formula  symmetry  case  method  result  expt.
Sc$_{6}$Se$_{5}$  C2/m  -  r²SCAN  net spin moment 0.0 μ_B/atom  -
CrFeO$_{6}$Y$_{2}$  P2$_{1}$/c  -  r²SCAN  κ-weighted median phonon MFP (r2SCAN, BTE, 300 K) 49.1 nm; r2SCAN BTE 4ph share of heat-carrying phonon scattering at T = 300 K 7.6 %  -
CuOY$_{3}$  Cmcm  -  r2SCAN, from the optical spectrum  intraband plasma energy ħω_p 2.51 eV  -
CeS$_{3}$Th$_{2}$  P$\bar{3}$m1  -  r²SCAN  E$_{f}$ -2.1 eV atom⁻¹  -
chalcopyrite ZGP (101)  -  -  r²SCAN  surface energy 0.9 J m⁻²  -
rock-salt indium(II) telluride  -  -  r2SCAN+rVV10  mass density 6.79 g/cm³; decomposition energy ΔE$_{d}$ (compound minus competing phases) 48 meV atom⁻¹; atomisation energy per atom 2.97 eV atom⁻¹; DOS(E$_{F}$) 0.45 per eV per atom  InTe (tetragonal, I4/mcm): density 6.29 g/cm³
N$_{3}$YZr$_{2}$  P$\bar{3}$m1  spin-orbit: if heavy  phonons alone in r2SCAN, at 300 K  phonon-limited electrical resistivity at 300 K (r2SCAN, including any spin-orbit correction) 18.88 micro-ohm cm; electron λ$_{mfp}$ (300 K, r2SCAN, any SOC correction applied) 6.4 nm  -
MoNb$_{2}$Ti$_{3}$  C2/m  -  r²SCAN  shear modulus 46 GPa; Young modulus 126 GPa  -